Task: estimate the r²SCAN result for K2HgBi [I4/mmm].
Answer: mass per unit volume 5.73 g cm⁻³, decomposition energy (negative if stable) 90 meV/atom, E<sub>coh</sub> 1.48 eV per atom and DOS at E<sub>F</sub> 0.15 per eV per atom

Task: estimate the PET-MAD, anharmonic (SCPH), static frequency at 300 K, on a structure that the potential relaxed and DFT didn't result for cubic CaZrF<sub>6</sub> [Fm-3m] (temperature: 300).
Answer: static frequency of the lowest Γ-point optical phonon at 300 K from SCPH with a machine-learned potential 27 cm^-1